AgPt2CoAl4 in Cmmm
functional: SevenNet-l3i5 (machine-learned potential)
remark: doubtful: it relaxed to a cell whose proportions differ from the given one's by over 8%
minimum optical phonon frequency ω_min at the Γ point (imaginary modes negative): 15.05 cm-1

C40 CrSi2 in P6222, +0.5% uniaxial strain along [0001]
functional: PBEsol
minimum optical phonon frequency ω_min at the Γ point (imaginary modes negative): 205.1 cm-1

TaW2C2 in R-3m
functional: MACE-MPA-0 (machine-learned potential)
minimum optical phonon frequency ω_min at the Γ point (imaginary modes negative): 70.27 cm-1

Mg2ZnSe2Te in I-4m2
functional: PBEsol
minimum optical phonon frequency ω_min at the Γ point (imaginary modes negative): 47.35 cm-1

URhSn5 in P4/mmm
functional: PET-OMat-S (machine-learned potential)
minimum optical phonon frequency ω_min at the Γ point (imaginary modes negative): 42.39 cm-1

inverse perovskite La3InO
functional: BEEF-vdW
minimum optical phonon frequency ω_min at the Γ point (imaginary modes negative): 84.99 cm-1

Mg4Hg2SeTe5 in Cm
functional: MACE-MPA-0 (machine-learned potential)
minimum optical phonon frequency ω_min at the Γ point (imaginary modes negative): 24.49 cm-1

Sc4Co2NiZn in R-3m
functional: MACE-MPA-0 (machine-learned potential)
minimum optical phonon frequency ω_min at the Γ point (imaginary modes negative): 91.33 cm-1